At the rev-vdW-DF2 level, the splitting of adsorbed SiBrI2 into adsorbed SiI2 and one bromine adatom on the silicon-terminated (210) face of HfSi (axis lengths b < c < a) (remark: not checked against measurements) shows a reaction energy (each species adsorbed separately) of -0.46 eV.
According to TASK on r2SCAN geometries, beta-Ga2O3 (C2/m) containing 1.6×10²¹ manganese atoms per cubic centimeter in place of 4.17% of its gallium atoms (periodic array of neutral dopants, site beside 6 O, at the undoped r2SCAN lattice, site symmetry m, no spin-orbit coupling) (remark: not checked against measurements; another form is close in energy, and other methods may prefer it) has a magnetic moment per dopant of 4 μB, a magnetic moment on Mn of 3.86 μB and a magnetic moment on Mn's neighbors of -0.06 μB.